[DFT (PBEsol)] SiO2 (amorphous, surface OH: 4.1 nm⁻²), band of the skeletal bend at CH bonded to two C and Hf (mixed with the bend of CH bonded to two C and Hf; skeletal bend at Hf bonded to five C, N and two O; 2 modes per cell) at the reacting site after the step O-H* + O-Hf(C5H5)(NMe2)2* → (O)2Hf(C5H5)(NMe2)* + HNMe2 (earlier: HfCp(NMe2)3 binds at O-H and loses NMe2 as HNMe2), cell area 1.5 nm² (remark: not checked against measurements; one small patch, and a learned potential made the glass; the product may have lower forms): surface-normal component of the infrared intensity per cell = 2.5 km/mol
[r2SCAN+rVV10] clean GaN(0001)-2×2 with Ga adatoms, band of the antisymmetric stretch of H bonded to two Ga (mixed with the symmetric stretch of H bonded to two Ga; one mode per cell) at the reacting site after the step H2(g) → H* + H* (at an adatom and the nearest rest atom (bare Ga and bare Ga)), cell area 1.0 nm² (remark: not checked against measurements; the product may have lower forms): surface-normal component of the infrared intensity per cell = 11 km/mol
[r2SCAN+rVV10] (0001) surface of β-Si3N4 bearing 6.0 NH2 and 6.0 NH per square nanometer, band of the bend of NH bonded to two Si (mixed with the Si-N stretch of NH2 bonded to Hf and Si; the 3rd highest in wavenumber of 4 such; one mode per cell) at the reacting site before the step N-HfCl3* + NH3 → N-HfCl2(NH2)* + HCl (earlier: HfCl4 binds at N-H and loses Cl as HCl), cell area 1.5 nm² (remark: not checked against measurements; less sure, as it couples to atoms that were held): surface-normal component of the infrared intensity per cell = 0.7 km/mol
[rev-vdW-DF2] hydroxylated m-HfO2(-111) surface (OH coverage: 2.3 nm⁻² terminal, 2.3 nm⁻² bridging), band of the Hf-Cl stretch of Cl bonded to Hf (one mode per cell) at the reacting site after the step O-H* + O-HfCl3* → (O)2HfCl2* + HCl (earlier: HfCl4 binds at O-H and loses Cl as HCl), cell area 1.3 nm² (remark: not checked against measurements; the product may have lower forms): surface-normal component of the infrared intensity per cell = 10 km/mol
[r2SCAN+rVV10] bare Si(001)-2×1, band of the scissor of SiH2 bonded to C and Ge (one mode per cell) at the reacting site after the step SiH3CH3(g) → SiH2CH3* + H* (at the two atoms of one dimer (bare Si and bare Ge)), cell area 2.4 nm² (remark: not checked against measurements; this method's intensities are noisy on Si and Ge, and weak ones by twofold or more; the product may have lower forms): surface-normal component of the infrared intensity per cell = 2.2 km/mol
[DFT (PBEsol)] NH2/H-terminated AlN(10-10) (one NH2 on each surface Al, one H on each surface N), band of the N-H stretch of hydrogen-bonded NH bonded to three Al (one mode per cell) at the reacting site after the step N-H* + SiMe3(NMe2) → N-SiMe3* + HNMe2, cell area 0.9 nm² (remark: not checked against measurements; the product may have lower forms): surface-normal component of the infrared intensity per cell = 31 km/mol
[DFT (PBEsol)] clean Si0.25Ge0.75(001)-2×1, band of the rock of GeH3 bonded to Si (mixed with the motion of the slab's own bonds; 2 modes per cell) at the reacting site after the step GeH4(g) → GeH3* + H* (at the two atoms of one dimer (bare Si and bare Si)), cell area 2.5 nm² (remark: not checked against measurements; the product may have lower forms; rough, from few k-points): total in-plane IR intensity per cell (both components added) = 46 km/mol
[DFT (PBEsol)] hydroxylated wurtzite ZnO(0001), with 5.6 bridging OH per nm², band of the skeletal bend at Mo bonded to Cl and four O (mixed with the Zn-O stretch of OH bonded to Mo and Zn; the lower in wavenumber of 2 such; one mode per cell) at the reacting site after the step O-H* + MoO2Cl2 → O-MoO2Cl* + HCl, 1.1 nm² cell (remark: not checked against measurements; the slab has an unscreened polarization field; the product may have lower forms; rough, from few k-points): total in-plane IR intensity per cell (both components added) = 3.5 km/mol
[r2SCAN+rVV10] H-covered Ge(111), band of the symmetric As-H stretch of AsH2 bonded to Ge (one mode per cell) at the reacting site after the step AsH3(g) + H* → AsH2* + H2(g) (at a surface Ge atom), 1.2 nm² cell (remark: not checked against measurements; this method's intensities are noisy on Si and Ge, and weak ones by twofold or more; the product may have lower forms): surface-normal component of the infrared intensity per cell = 2.6 km/mol
[DFT (PBEsol)] clean Al(111) surface, band of the Mo-O stretch of O bonded to Mo (one mode per cell) at the reacting site after the step MoOCl4 → MoOCl3* + Cl*, cell area 1.1 nm² (remark: not checked against measurements; the product may have lower forms): surface-normal component of the infrared intensity per cell = 34 km/mol
[DFT (PBEsol)] hydroxylated α-Al2O3(0001), with 15.3 bridging OH per nm², band of the bend of OH bonded to two Al (the 3rd highest in wavenumber of 3 such; one mode per cell) at the reacting site before the step O-H* + MoCl5 → O-MoCl4* + HCl, 1.4 nm² cell (remark: not checked against measurements; less sure, as it couples to atoms that were held): surface-normal component of the infrared intensity per cell = 6.6 km/mol
[rev-vdW-DF2] clean Mo(110) surface, band of the antisymmetric C-H stretch of CH2 bonded to C and S (mixed with the antisymmetric C-H stretch of CH3 bonded to C; one mode per cell) at the reacting site after the step EtSH → SEt* + H* (EtSH dissociates at a bond to H), cell area 1.1 nm² (remark: not checked against measurements; the product may have lower forms): surface-normal component of the infrared intensity per cell = 0.1 km/mol
[DFT (PBEsol)] clean Ru(0001) surface, band of the antisymmetric Si-C stretch of CH3 bonded to Ru and Si (one mode per cell) at the reacting site before the step Cl* + SiMe3* → SiMe3Cl (earlier: SiMe3Cl dissociates at its bond to Cl), cell area 1.0 nm² (remark: not checked against measurements): surface-normal component of the infrared intensity per cell = 0.0 km/mol